Calculated properties

compound	symmetry	system	method	remark	ionisation energy [eV]
CaZnAs	C2/m	(001) surface, 12.7 Å film	DFT (PBEsol)	-	3.2
Hf4S4TeSe3	-	freestanding sheet	rev-vdW-DF2	-	5.7
Sb2STe2	-	freestanding sheet	DFT (r2SCAN)	doubtful	5.6
FrAlPo2	C2/c	(001) surface, 12.3 Å film	hybrid DFT (HSE06)	-	5.1
(100)-oriented LiMgBN2 surface	I-4m2, #119	3.8 Å slab	DFT (PBEsol)	-	4.8
Rb2NbO3F	-	slab model of the (100) surface, ≈10-Å-thick layer	DFT (PBEsol)	-	3.8
(101)-oriented SnGeSe4 surface	P-42c, #112	5.0 Å slab	DFT (r2SCAN)	-	6.2
(11-20)-oriented InAl3PAs3 surface	R3m, #160	4.1 Å slab	HISS	-	6.4
(11-20)-oriented MgCd2Se3 surface	P-3m1, #164	7.9 Å slab	DFT (LDA)	-	5.3
(0001)-oriented Ba3IrC3N3 surface	P63/m, #176	11.4 Å slab	N12-SX	-	1.9
(100)-oriented MgZnS2 surface	Pmn21, #31	11.7 Å slab	DFT (PBEsol)	-	6.2
(010)-oriented BiGaO3 surface	Pmc21, #26	17.6 Å slab	DFT (PBEsol)	-	5.3
CoAlCl6	-	neutral Al vacancy in a sheet, 32-atom cell	HISS	doubtful: the cells may be in different spin or electronic states, so their differences needn't come from the stated change	8.4
In2SnTeO8	Cmmm	(010) surface, 7.0 Å film	DFT (PBEsol)	-	7.6
CsRbTe3	Cmc21	(110) surface, 13.7 Å film	AM05	-	3.7
potassium dithiomolybdate (K2MoO2S2)	C2/c, #15	(001)-oriented surface, 4.1 Å slab	r2SCAN+rVV10	-	6.0